LiLu₂NbO₆ in #14 was studied in MACE-MPA-0 (machine-learned potential), where its heat of formation equals -3.23 eV atom⁻¹.
Within DFT-r2SCAN, ScBiO₃ in #164 is found to have a heat of formation of -2.40 eV atom⁻¹.
LaRu₂GeSi in #107 was studied in vdW-DF-cx (remark: doubtful: it includes the strain energy of another functional's geometry), where its heat of formation equals -0.74 eV atom⁻¹.
InHSe in P-1 was studied in HSE06+D3(BJ) (remark: doubtful: it includes the strain energy of another functional's geometry), where its heat of formation equals -0.36 eV atom⁻¹.
La₂AuHgSi₂ in #187 was studied in DFT-PBEsol, where its heat of formation equals -0.74 eV atom⁻¹.
ScInO3 in P2/m was studied in DFT-HSE06, where its heat of formation equals -2.41 eV atom⁻¹.
EuCuTeF in #129 was studied in DFT-PBEsol, where its heat of formation equals -1.86 eV atom⁻¹.
Within DFT-PBEsol, PbSnZnSe₃ in #44 is found to have a heat of formation of -0.42 eV atom⁻¹.
Within MACE-MPA-0 (machine-learned potential), CoAg₅ in #123 is found to have a heat of formation of 0.18 eV atom⁻¹.
Y4IrSe3 in Cmmm was studied in AM05 (remark: doubtful: it includes the strain energy of another functional's geometry), where its heat of formation equals -1.51 eV atom⁻¹.
Within DFT-PBEsol, Rb₄SnPb₃Br₁₂ in #87 is found to have a heat of formation of -1.36 eV atom⁻¹.
Within PET-OMat-S (machine-learned potential), Al₈PAs₅Sb₂ in #160 is found to have a heat of formation of -0.38 eV atom⁻¹.
Within RPA@r2SCAN, YP in Pm-3m is found to have a heat of formation of -1.23 eV atom⁻¹. In the lab, YP (NaCl type, Fm-3m) shows a formation enthalpy of -73.7 kcal/mol.
VPtS2Te2 in P2/m was studied in rev-vdW-DF2, where its heat of formation equals -0.47 eV atom⁻¹.
ZnIn₂Se₄ in #160 was studied in r2SCAN+rVV10 (remark: doubtful: it includes the strain energy of another functional's geometry), where its heat of formation equals -0.67 eV atom⁻¹.
Within MACE-MPA-0 (machine-learned potential), Ir₃Ni₂Cu in #156 is found to have a heat of formation of 0.07 eV atom⁻¹.